Simulation summary

formula  symmetry  system  method  remark  IP [eV]
Zn₄CdS₂Te₃  R3m  (112̄0) facet, 6.2 Å thick film  DFT-r2SCAN  -  5.72
GaInAs₂  -  slab model of the (110) surface, ≈8 Å thick, As → P substitution at the outermost As sites  DFT-r2SCAN  -  5.39
CuKH₂  C2/m  (110) facet, 8.3 Å thick film  DFT-r2SCAN  -  3.33
Hf₂S₃Te  C2/m  freestanding sheet, 2 layers thick  DFT-r2SCAN  -  5.16
yttrium bromide  R3̄  freestanding sheet, number of layers: 1  r2SCAN+D3(BJ)  -  7.91
ZnCdSeTe  Cc  (010) facet, 12.9 Å thick film  DFT-r2SCAN  -  5.69
Ag₂BeI₄  I4̄2m  (101) facet, 11.2 Å thick film  DFT-PBEsol  -  5.99
Cd3Hg2S3Se2  C2  (100) surface, 9.4 Å film  DFT-HSE06  -  6.45
Cd3S2Te  P63mc  (10-10) surface, 11.1 Å film  DFT-PBEsol  -  5.13
iron(II) selenate  Pmn2₁  (100) facet, 11.9 Å thick film  r2SCAN+rVV10  not the ground state  5.44
AgYSrSTe₂  Cmcm  (010) facet, 21.4 Å thick film  DFT-PBEsol  -  3.36
Zn₂CdPbSe₄  I4̄  (100) facet, 15.3 Å thick film  DFT-HSE06  -  5.65
In₂TeSe  P3̄m1  freestanding sheet, number of layers: 1  HSE12s  doubtful  5.88
lithium ytterbium oxide  -  slab model of the (001) surface, ≈7 Å thick, Yb → Y substitution at the outermost Yb sites  DFT-PBEsol  4f levels left out  4.64
Mo₂SeTe₃  P2/m  freestanding sheet, number of layers: 1  rVV10  doubtful  4.94
platinum diselenide  R3̄m  freestanding sheet, 3 layers thick  DFT-r2SCAN  -  5.23